Q: What does r2SCAN+rVV10 with independent particles and r2SCAN+rVV10's gap, where absorption reaches 1 per μm give for half-Heusler LuPtSb [F-43m]?
A: The threshold energy hν for an absorption coefficient of 1 per micron is 0.40 eV.

Q: What does r2SCAN+rVV10 with independent particles and HSE06's gap, where absorption reaches 1 per μm give for RbScS$_{2}$ [R$\bar{3}$m] (remark: by direct transitions alone, 0.92 eV above the indirect gap)?
A: The threshold energy hν for an absorption coefficient of 1 per micron is 3.69 eV.